DFT results

## BiGaO₃ (No. 161)
DFT-LDA results
bulk modulus: 141 GPa

## PbSrSn2O6 (P4/mmm)
MACE-MPA-0 (machine-learned potential) results
bulk modulus: 141 GPa

## SiSn (P63mc)
PET-OMat-S (machine-learned potential) results
bulk modulus: 53 GPa

## BiTaSe4 (Cm)
PET-OMat-S (machine-learned potential) results
bulk modulus: 16 GPa

## Ti₃NiSi₈ (No. 221)
PET-OMat-S (machine-learned potential) results
bulk modulus: 103 GPa

## TaNb (No. 65), in the TaMo lattice
GGA-PBE results
bulk modulus: 240 GPa

## zinc-blende CdO
WC results
bulk modulus: 109 GPa
lab value: CdO (Fm-3m): bulk modulus 140 GPa

## Ni₃Ag₃Sn₂ (No. 6)
PET-OMat-S (machine-learned potential) results
bulk modulus: 101 GPa

## Sc₂GeSiO₇ (No. 8)
MACE-MPA-0 (machine-learned potential) results
bulk modulus: 148 GPa

## B₃AlP₄ (No. 115)
GGA-PBEsol results
bulk modulus: 140 GPa

## InAlAsSb (No. 25), in the GaAlAsSb lattice
MACE-MPA-0 (machine-learned potential) results
bulk modulus: 84 GPa

## NiMnV₂O₇ (No. 5)
SevenNet-l3i5 (machine-learned potential) results
bulk modulus: 107 GPa

## Y4AgHg2Ga (R-3m)
MACE-MPA-0 (machine-learned potential) results
bulk modulus: 62 GPa

## Sc₆GaC₂Bi (No. 123)
PET-MAD-S 1.6 (machine-learned potential) results
bulk modulus: 97 GPa

## B2 FeRh
MACE-MPA-0 (machine-learned potential) results
bulk modulus: 198 GPa

## In5ScN6 (P31m)
GFN1-xTB (tight binding) results
bulk modulus: 80 GPa

## CdHgTe₂ (No. 156)
r²SCAN+D3(BJ) results
bulk modulus: 42 GPa

## ThCu₂ (No. 191)
GGA-PBEsol results
bulk modulus: 106 GPa

## Sc₃YN (No. 221)
PET-OMat-S (machine-learned potential) results
bulk modulus: 70 GPa

## Cd₇S₄Se₃ (No. 160)
PET-MAD-S 1.6+D3(BJ) (machine-learned potential) results
bulk modulus: 57 GPa

## MgAc4HgGe2 (R-3m)
PET-OMat-S (machine-learned potential) results
bulk modulus: 42 GPa

## WCoGe₂Si₂ (No. 123)
GGA-PBEsol results
bulk modulus: 186 GPa

## BeCd₂HgS₄ (No. 25)
MACE-MPA-0+D3(BJ) (machine-learned potential) results
bulk modulus: 61 GPa

## Pb3Si3N8 (R3)
PET-MAD-S 1.6 (machine-learned potential) results
bulk modulus: 145 GPa

## BaAl₂Te₄ (No. 97)
rev-vdW-DF2 results
bulk modulus: 26 GPa

## cubic perovskite BaTiO₃, external pressure of 4 GPa
GGA-PBEsol results
bulk modulus: 198 GPa
lab value: BaTiO3 (cubic perovskite, Pm-3m) at ambient pressure: bulk modulus 200 GPa

## rock-salt RbF (No. 225)
GGA-PBEsol results
bulk modulus: 29 GPa
lab value: bulk modulus 26.65 GPa (rock salt, 295 K, isothermal, from single-crystal constants, ultrasonic pulse)

## SnPbGe₂ (No. 25)
GGA-PBEsol results
bulk modulus: 46 GPa

## zinc-blende GaBi (F-43m)
GGA-PBEsol results
bulk modulus: 42 GPa

## diamond cubic Si (No. 227)
SevenNet-0 (machine-learned potential) results
bulk modulus: 98 GPa
lab value: bulk modulus 98.8 GPa (300 K)

## Sr₂ZrTiO₆ (No. 38)
rigid-ion Morse (force field) results
remark: doubtful
bulk modulus: 175 GPa

## InGa2AlO6 (Cm)
SevenNet-l3i5 (machine-learned potential) results
bulk modulus: 146 GPa